DFT results

At the HSE06 level, the Zn$_{Ag}$ defect (site 2 of 2) in Ag$_2$SbAlTe$_4$ [No. 82] (1 of 10 replaced) (remark: doubtful: it includes the strain energy of another functional's geometry) shows a substitution energy of 0.30 eV.
At the MACE-MPA-0 (machine-learned potential) level, the As$_{N}$ defect (site 2 of 2) in Sc$_3$MgN [No. 1] (1 of 6 replaced) shows a substitution energy of 2.60 eV.
According to HSE06, the Li$_{Au}$ defect in GaAuLa$_6$ [No. 12] (1 of 4 replaced) has a substitution energy of 1.23 eV.
At the r²SCAN level, Mo substituting for Ge in Hf3Ge2 [P4/mbm] (1 in 12) shows a substitution energy of 3.06 eV.
At the PET-OMAD-S (machine-learned potential) level, the Ge$_{Ga}$ defect (site 1 of 3) in SnGa$_3$La$_4$ [No. 25] (1 of 12 replaced) shows a substitution energy of -0.68 eV.
According to r²SCAN, the Br$_{Te}$ defect (site 4 of 6) in HgCd$_6$SeTe$_6$ [No. 160] (1 of 18 replaced) has a substitution energy of 0.12 eV.
At the LDA level, Pb substituting for Ta in 2H-TaS2 [P63/mmc] (1 in 8) (remark: doubtful: it includes the strain energy of another functional's geometry) shows a substitution energy of 5.39 eV.
According to HSE06, the Ca$_{Y}$ defect (next to 3 As and 3 Bi) in Y$_6$As$_2$SbBi$_3$ [No. 2] (1 of 18 replaced) has a substitution energy of 0.86 eV.
At the rMS-RPBEl level, the S$_{Cl}$ defect in K$_4$HClBr$_2$ [No. 10] (1 of 4 replaced) (remark: doubtful: it includes the strain energy of another functional's geometry) shows a substitution energy of 3.08 eV.
According to BEEF-vdW, the Mo$_{V}$ defect in VNbTa$_2$N$_4$ [No. 187] (1 of 4 replaced) has a substitution energy of 1.26 eV.
At the HSE06 level, the Cl$_{Se}$ defect in PdFr$_2$Se$_2$ [No. 71] (1 of 14 replaced) shows a substitution energy of -0.21 eV.
At the rev-vdW-DF2 level, the Si$_{Sb}$ defect in RuZr$_5$Sb$_3$ [No. 193] (1 of 12 replaced) (remark: doubtful: it includes the strain energy of another functional's geometry) shows a substitution energy of -0.33 eV.